(2×1) Si(100) with one chlorine atom chemisorbed on each atom of the surface dimers, etch step (*Si)2(*SiCl)SiCl + Cl2(g) → (*Si)2SiCl2 + *SiCl2 (Cl2 breaking the Si-Si dimer bond; biaxially strained by -2%), periodic slab with a lateral area of 1.14 nm²
functional: r2SCAN+rVV10
remark: not checked against measurements
adsorption energy before reaction (negative if bound): -0.19 eV
reaction energy (from the separated reactants to the product): -1.29 eV

GaF₃(011̄2) slab at its fivefold-coordinated site, ligand transfer F* + SiCl4 → Cl* + SiFCl3, which hands Cl to a top Ga atom (originally bonded to 5 F; already with 1 Cl in place of as many F), lateral cell area of 2.01 nm²
functional: rev-vdW-DF2//r2SCAN+rVV10
remark: not checked against measurements
adsorption energy before reaction (negative if bound): -0.42 eV

H-terminated Si(110) except at the reaction site, reaction C2H2(g) → C2H2* (addition to dangling bonds; one C atom bonds to each site) at two top atoms that face each other across a trough (bare Ge and bare Ge), 1.25 nm² slab cell
functional: RPBE//r2SCAN+rVV10
remark: not checked against measurements
adsorption energy before reaction (negative if bound): 0.09 eV
reaction energy (from the separated reactants to the product): -1.46 eV

Al₂O₃(0001) (α phase, bare surface), ligand transfer O* + TiF4 → O-TiF3* + F*, which hands F to a top Al atom (originally bonded to 3 O), lateral cell area of 1.37 nm²
functional: rev-vdW-DF2//r2SCAN+rVV10
remark: not checked against measurements
adsorption energy before reaction (negative if bound): -3.98 eV
reaction energy (from the separated reactants to the product): -4.06 eV

clean AlN(10-10), reaction N2H4(g) → N2H3* + H* (dissociative adsorption; N2H3 goes to the Al atom and H to the N atom) at two top atoms that face each other across a trough (bare Al and bare N), 1.23 nm² cell
functional: rev-vdW-DF2//r2SCAN+rVV10
remark: not checked against measurements
adsorption energy before reaction (negative if bound): -2.62 eV
reaction energy (from the separated reactants to the product): -3.17 eV

H-terminated Ge(001)-(2×1), reaction GaCH3(g) + H* → GaH(CH3)* (insertion in a surface bond) at a surface Sn atom next to Ge, 2.56 nm² slab cell
functional: r2SCAN+rVV10
remark: not checked against measurements
adsorption energy before reaction (negative if bound): -0.51 eV
reaction energy (from the separated reactants to the product): -1.67 eV

α-cristobalite SiO2(101) with 4.9 single silanols per nm², etch step (*CH2)Si(CH3)3 + HCl(g) → *CH3 + SiCl(CH3)3(g) (HCl breaking the last Si-C back bond), 1.63 nm² cell
functional: HSE06-D3(BJ)//r2SCAN+rVV10
remark: not checked against measurements
adsorption energy before reaction (negative if bound): -0.34 eV
reaction energy (from the separated reactants to the separated products): -0.78 eV
reaction energy (from the separated reactants to the separated products, at the best site found): -0.84 eV
reaction energy (from the separated reactants to the adsorbed products, before desorption): -1.45 eV
desorption energy of the gaseous product: 0.66 eV

clean (001) surface of germanium with 2×1 periodicity, reaction GeH3CH3(g) → GeH2CH3* + H* (dissociative adsorption) at the two atoms of one dimer (bare Ge and bare Ge), 2.56 nm² slab cell
functional: HSE06-D3(BJ)//r2SCAN+rVV10
remark: not checked against measurements
adsorption energy before reaction (negative if bound): -0.67 eV
reaction energy (from the separated reactants to the product): -1.83 eV

bare amorphous InGaZnO4, reaction SiCl4 → SiCl3* + Cl* (dissociative adsorption), 1.16 nm² cell
functional: rev-vdW-DF2//r2SCAN+rVV10
remark: not checked against measurements; one patch of a glass that a learned potential made
adsorption energy before reaction (negative if bound): -1.05 eV
reaction energy (from the separated reactants to the product): -2.51 eV
reaction energy (from the separated reactants to the product, at the best site found): -2.67 eV

bare wurtzite ZnO(10-10), reaction SiH2(NEt2)2 → SiH2(NEt2)* + NEt2* (dissociative adsorption), 1.34 nm² cell
functional: RPBE//r2SCAN+rVV10
remark: not checked against measurements
adsorption energy before reaction (negative if bound): -0.22 eV
reaction energy (from the separated reactants to the product): -0.04 eV
reaction energy (from the separated reactants to the product, at the best site found): 0.19 eV

bixbyite-structure In₂O₃(111) surface hydroxylated with 3.4 bridge-bonded OH per nm², reaction O-H* + SnCl4 → O-SnCl3* + HCl (first ligand exchange), 1.78 nm² slab cell
functional: ωB97M-V//r2SCAN+rVV10
remark: not checked against measurements
adsorption energy before reaction (negative if bound): -1.92 eV
reaction energy (from the separated reactants to the separated products): -0.41 eV
reaction energy (from the separated reactants to the separated products, at the best site found): -0.62 eV
reaction energy (from the separated reactants to the adsorbed products, before desorption): -0.79 eV
desorption energy of the gaseous product: 0.38 eV

six-coordinate site of α-AlF₃(011̄2), ligand transfer F* + BCl3 → Cl* + BFCl2, which hands Cl to a top Al atom (originally bonded to 6 F), lateral cell area of 1.92 nm²
functional: HSE06-D3(BJ)//r2SCAN+rVV10
remark: not checked against measurements
adsorption energy before reaction (negative if bound): -0.98 eV
reaction energy (from the separated reactants to the separated products): -0.29 eV
reaction energy (from the separated reactants to the adsorbed products, before desorption): -0.78 eV
desorption energy of the gaseous product: 0.49 eV

unpassivated clean GaAs(110) surface, reaction Si2H6(g) → SiH3* + SiH3* (dissociative adsorption; SiH3 goes to the Ga atom and SiH3 to the As atom) at two bonded surface atoms (bare Ga and bare As), 1.35 nm² slab cell
functional: rev-vdW-DF2//r2SCAN+rVV10
remark: not checked against measurements
adsorption energy before reaction (negative if bound): -0.38 eV
reaction energy (from the separated reactants to the product): -0.87 eV

bare anatase TiO2(001), etch step *TiCl2 + HCl(g) → *TiCl2-Cl + H (on 1 O) (HCl splitting its H-Cl bond; once the site has reacted with 2 HCl), 1.28 nm² cell
functional: r2SCAN+rVV10
remark: not checked against measurements; the reference surface relaxed to a lower form; the surface is metastable, as it has a lower form
adsorption energy before reaction (negative if bound): -0.31 eV
reaction energy (from the separated reactants to the product): -0.81 eV

H-covered 3C-SiC(001)-2×1, reaction SiH4(g) + H* → SiH3* + H2(g) (exchange with a surface group; the molecule's Si atom gives one of its own H atoms to the leaving group, and takes the surface's) at a surface Si atom, 1.52 nm² cell
functional: RPBE//r2SCAN+rVV10
remark: not checked against measurements
adsorption energy before reaction (negative if bound): 0.11 eV
reaction energy (from the separated reactants to the separated products): 0.38 eV
reaction energy (from the separated reactants to the adsorbed products, before desorption): 0.37 eV
desorption energy of the gaseous product: 0.01 eV

β-Si₃N₄(0001) with 6.0 × 10¹⁴ NH₂/cm² and 6.0 × 10¹⁴ NH/cm², etch step (*N)2(*NH)Si(CF3) + HF(g) → (*N)2(*NH)SiF + CHF3(g) (HF replacing CF3), periodic slab with a lateral area of 1.50 nm²
functional: HSE06-D3(BJ)//r2SCAN+rVV10
remark: not checked against measurements
adsorption energy before reaction (negative if bound): -0.64 eV
reaction energy (from the separated reactants to the separated products): -1.77 eV
reaction energy (from the separated reactants to the adsorbed products, before desorption): -2.05 eV
desorption energy of the gaseous product: 0.28 eV

bare rutile GeO2(110), etch step NF3(g) → F (on 1 Ge) + NF2 (on 1 O) (NF3 breaking its N-F bond), 1.07 nm² cell
functional: rev-vdW-DF2//r2SCAN+rVV10
remark: not checked against measurements; sensitive to the slab's thickness
adsorption energy before reaction (negative if bound): -0.29 eV
reaction energy (from the separated reactants to the product): -1.53 eV

InP(110) surface without adsorbates, reaction SiH3(NiPr2) → SiH3* + NiPr2* (dissociative adsorption), 1.47 nm² slab cell
functional: RPBE//r2SCAN+rVV10
remark: not checked against measurements
adsorption energy before reaction (negative if bound): 0.72 eV
reaction energy (from the separated reactants to the product): 1.02 eV
reaction energy (from the separated reactants to the product, at the best site found): 0.84 eV

GaN (0001) slab carrying 0.75 F per top Ga, ligand transfer F* + SiCl4 → Cl* + SiFCl3, which hands Cl to a top Ga atom (originally bonded to 3 N and 3 F), lateral cell area of 1.40 nm²
functional: r2SCAN+rVV10
remark: not checked against measurements; the polar slab has an unscreened field
adsorption energy before reaction (negative if bound): -0.99 eV
reaction energy (from the separated reactants to the separated products, in the surface's lowest form found): -0.99 eV

pristine (110) facet of AlAs, reaction As(CH3)3(g) → As(CH3)2* + CH3* (dissociative adsorption; As(CH3)2 goes to the As atom and CH3 to the Al atom) at two bonded surface atoms (bare Al and bare As), periodic cell with a 1.36 nm² cross section
functional: rev-vdW-DF2//r2SCAN+rVV10
remark: not checked against measurements
adsorption energy before reaction (negative if bound): -1.18 eV
reaction energy (from the separated reactants to the product): -1.04 eV

InN(0001̄) with adsorbed H, reaction Al(CH3)3(g) + H* → Al(CH3)2* + CH4(g) (exchange with a surface group; the molecule's C atom bonds to the surface group's H atom, and the rest of the molecule stays on the surface) at a surface N atom, H adatoms at 0.75 per surface atom, 1.30 nm² cell
functional: rev-vdW-DF2//r2SCAN+rVV10
remark: not checked against measurements
adsorption energy before reaction (negative if bound): -2.11 eV
reaction energy (from the separated reactants to the separated products): -1.12 eV
reaction energy (from the separated reactants to the adsorbed products, before desorption): -1.29 eV
desorption energy of the gaseous product: 0.17 eV

fluorinated beta-Ga₂O₃(010), 11.6 F/nm², ligand transfer F* + SiF3Cl → Cl* + SiF4, which hands Cl to a top Ga atom (originally bonded to 3 F and 2 O), lateral cell area of 1.37 nm²
functional: ωB97M-V//r2SCAN+rVV10
remark: not checked against measurements; the surface is metastable, as it has a lower form
adsorption energy before reaction (negative if bound): -0.87 eV
reaction energy (from the separated reactants to the adsorbed products, before desorption): -0.63 eV

fluorinated monoclinic HfO2(-111), with 18.3 F per nm², ligand transfer F* + SiH4 → H* + SiH3F, which hands H to a top Hf atom (originally bonded to 5 F and 3 O), 1.31 nm² cell
functional: r2SCAN+rVV10
remark: not checked against measurements; the starting site has a lower form; the surface is metastable, as it has a lower form
adsorption energy before reaction (negative if bound): -0.28 eV
reaction energy (from the separated reactants to the adsorbed products, before desorption): 0.73 eV
reaction energy (from the separated reactants to the separated products, in the surface's lowest form found): 0.75 eV

clean Rh(111), reaction MoOCl4 → MoOCl3* + Cl* (dissociative adsorption), 0.99 nm² slab cell
functional: r2SCAN+rVV10
remark: not checked against measurements; r2SCAN+rVV10's magnetism here may be an artefact
adsorption energy before reaction (negative if bound): -4.07 eV
reaction energy (from the separated reactants to the product): -4.51 eV
reaction energy (from the separated reactants to the product, at the best site found): -4.71 eV

hydroxylated monoclinic ZrO2(001), with 7.5 bridging OH per nm², reaction O-Ti(OiPr)3* + H2O → O-Ti(OH)(OiPr)2* + iPrOH (co-reactant's ligand exchange; following O-H* + Ti(OiPr)4 → O-Ti(OiPr)3* + iPrOH; the grafted Ti is bonded to two O and one OH of the surface), 1.07 nm² cell
functional: RPBE//r2SCAN+rVV10
remark: not checked against measurements
adsorption energy before reaction (negative if bound): -0.32 eV
reaction energy (from the separated reactants to the separated products): -0.16 eV
reaction energy (from the separated reactants to the adsorbed products, before desorption): 0.14 eV
desorption energy of the gaseous product: -0.30 eV

monolayer WSe2, etch step ClF3(g) → ClF2 (near the surface, with no covalent bond to it) + F (on 1 Se), where the ClF2 is held as an anion (ClF3 breaking its Cl-F bond), periodic slab with a lateral area of 1.51 nm²
functional: r2SCAN+rVV10
remark: not checked against measurements
adsorption energy before reaction (negative if bound): -0.45 eV
reaction energy (from the separated reactants to the product): -0.64 eV